According to r²SCAN, the cesium cadmium palladium fluoride CsCdPdF6 in Imma has an electron effective mass m* of 2.70 m_0.